Relaxed structures from a DFT study of the aqueous cleavage of the Si-O bond of Si-OH at a corner of the cube Si8O12, whose other corners bear H (a cluster model of SiO2) by water (helped by H3PO4); 3 further explicit waters

They can include metastable forms and fragments. Learned potentials proposed many of the starting structures.

The reactants' complex (19 H, 21 O, 1 P and 8 Si atoms, singlet), relaxed in B3LYP-D4 in a continuum of water:
49
pbc="F F F"
O -2.179 -0.001 3.995
Si -2.028 -1.588 3.65
O -0.547 -1.864 3.03
Si 0.599 -1.497 1.923
O 0.889 0.105 1.992
Si 0.378 1.633 1.747
O -0.818 1.955 2.815
Si -2.248 1.545 3.479
O -3.424 1.675 2.354
Si -3.976 1.281 0.871
O -4.272 -0.322 0.82
Si -3.751 -1.853 1.035
O -3.157 -2.003 2.547
O -2.566 -2.173 -0.038
Si -1.129 -1.751 -0.691
O 0.03 -1.885 0.445
O -1.218 -0.207 -1.199
Si -1.361 1.381 -0.861
O -1.234 2.288 -2.186
O -0.226 1.77 0.24
O -2.838 1.65 -0.234
O 1.639 -2.383 -3.452
O 4.461 0.1 -1.938
P 3.087 0.051 -1.13
O 3.052 1.271 -0.164
O 2 0.002 -2.149
O 3.141 -1.153 -0.149
O 2.503 3.53 -1.22
O 1.191 2.298 -3.272
O 2.571 -3.433 -1.131
H -2.214 -2.377 4.866
H 1.807 -2.255 2.223
H 1.467 2.58 1.953
H -2.545 2.428 4.604
H -5.204 2.02 0.589
H -4.859 -2.785 0.844
H -0.831 -2.634 -1.814
H -0.36 2.325 -2.665
H 1.69 -1.478 -3.062
H 0.695 -2.539 -3.609
H 5.264 0.14 -1.39
H 2.843 2.191 -0.578
H 2.172 -3.181 -2.006
H 2.008 3.253 -2.03
H 1.86 4.013 -0.677
H 1.532 1.407 -2.998
H 1.341 2.379 -4.226
H 2.918 -2.086 -0.536
H 1.846 -3.824 -0.62

The products' complex (19 H, 21 O, 1 P and 8 Si atoms, singlet), relaxed in B3LYP-D4 in a continuum of water:
49
pbc="F F F"
O -4.142 -1.339 1.504
Si -3.652 -0.26 2.625
O -2.083 -0.527 2.976
Si -0.525 -0.686 2.52
O -0.413 -1.872 1.406
Si -0.844 -2.38 -0.084
O -2.463 -2.596 -0.122
Si -3.956 -1.953 0.004
O -4.122 -0.751 -1.086
Si -3.648 0.669 -1.731
O -3.67 1.815 -0.573
Si -3.339 2.361 0.927
O -3.816 1.245 2.018
O -1.73 2.59 1.078
Si -0.252 1.943 0.816
O -0.017 0.717 1.866
O -0.213 1.371 -0.705
Si -0.587 0.249 -1.819
O 3.115 2.418 -1.088
O -0.458 -1.229 -1.166
O -2.121 0.509 -2.295
O 2.902 -2.664 1.974
O 4.643 -1.15 -1.292
P 3.05 -1.128 -1.251
O 2.62 0.067 -0.338
O 2.55 -2.408 -0.529
O 2.574 -1.043 -2.656
O 3.247 -0.015 2.401
O 1.613 2.882 -3.277
O 0.394 0.368 -3.104
H -4.463 -0.398 3.832
H 0.297 -1.022 3.679
H -0.182 -3.641 -0.396
H -4.962 -2.983 -0.237
H -4.537 1.043 -2.826
H -4.042 3.618 1.166
H 0.772 2.964 1.01
H 2.61 2.628 -1.921
H 2.985 0.15 1.472
H 2.983 -1.729 2.297
H 5.08 -1.195 -0.423
H 2.839 1.029 -0.677
H 2.103 -3.021 2.393
H 2.618 0.493 2.936
H 2.689 -2.507 0.494
H 4.052 2.53 -1.312
H 1.153 2.017 -3.354
H 2.109 2.981 -4.104
H 1.242 -0.163 -3.028

An intermediate (19 H, 21 O, 1 P and 8 Si atoms, singlet), relaxed in B3LYP-D4 in a continuum of water:
49
pbc="F F F"
O 1.055 -0.281 -4.125
Si -0.294 -1.085 -4.563
O -0.485 -2.376 -3.582
Si -0.927 -2.935 -2.113
O 0.243 -2.578 -1.035
Si 1.385 -1.546 -0.495
O 2.145 -0.87 -1.776
Si 1.975 0.3 -2.905
O 1.239 1.59 -2.242
Si -0.16 2.274 -1.724
O -1.278 2.077 -2.914
Si -2.364 1.007 -3.488
O -1.585 -0.103 -4.401
O -3.097 0.252 -2.242
Si -3.02 -0.863 -1.051
O -2.311 -2.209 -1.657
O -2.153 -0.33 0.204
Si -0.764 0.344 0.785
O -0.702 1.405 2.072
O 0.691 -0.356 0.362
O -0.686 1.595 -0.376
O 0.7 3.734 1.62
O 0.558 1.213 4.333
P 1.736 0.174 4.248
O 2.259 0.023 5.731
O 2.975 0.854 3.59
O 1.302 -1.101 3.61
O -1.647 -3.495 1.671
O -0.928 -0.988 2.188
O 2.585 1.725 1.232
H -0.179 -1.53 -5.95
H -1.121 -4.381 -2.175
H 2.364 -2.274 0.311
H 3.289 0.678 -3.422
H 0.077 3.71 -1.552
H -3.362 1.695 -4.305
H -4.378 -1.186 -0.616
H -0.397 2.305 1.815
H 0.54 4.39 0.923
H 0.84 4.25 2.429
H -0.003 1.262 3.488
H 1.681 -0.49 6.322
H 2.83 1.211 2.627
H -0.917 -3.99 1.265
H -2.403 -3.64 1.08
H -0.105 -1.095 2.745
H -1.219 -1.903 1.915
H 1.987 2.504 1.322
H 2.032 1.035 0.82

An intermediate (19 H, 21 O, 1 P and 8 Si atoms, singlet), relaxed in B3LYP-D4 in a continuum of water:
49
pbc="F F F"
O 2.943 1.049 -3.225
Si 4.218 0.373 -2.465
O 3.843 -1.162 -2.057
Si 3.016 -2.2 -1.108
O 1.437 -2.147 -1.514
Si 0.141 -1.28 -1.991
O 0.605 -0.205 -3.135
Si 1.323 1.259 -3.27
O 0.862 2.203 -2.03
Si 0.996 2.635 -0.453
O 2.6 2.728 -0.106
Si 3.953 1.898 0.253
O 4.545 1.221 -1.112
O 3.606 0.715 1.321
Si 2.811 -0.68 1.627
O 3.184 -1.754 0.449
O 1.217 -0.434 1.642
Si -0.176 -0.032 0.86
O -0.697 -1.87 1.232
O -0.445 -0.437 -0.734
O 0.279 1.58 0.515
O -2.589 2.831 1.03
O -3.038 -2.441 0.131
P -4.136 -1.504 0.491
O -4.539 -0.498 -0.635
O -5.455 -2.318 0.789
O -3.839 -0.698 1.805
O -0.637 -2.503 3.812
O -1.513 0.415 1.749
O -2.799 1.26 -1.269
H 5.382 0.38 -3.347
H 3.531 -3.554 -1.293
H -0.869 -2.173 -2.556
H 0.949 1.873 -4.542
H 0.417 3.971 -0.295
H 4.956 2.795 0.822
H 3.255 -1.203 2.918
H -0.701 -2.126 2.198
H -3.432 3.053 1.457
H -2.087 3.661 1.007
H -1.57 -2.15 0.835
H -3.835 0.218 -0.889
H -6.261 -1.794 0.945
H -0.675 -1.695 4.348
H -1.408 -3.02 4.094
H -2.908 -0.284 1.835
H -1.765 1.362 1.631
H -1.95 0.778 -1.244
H -2.747 1.902 -0.523
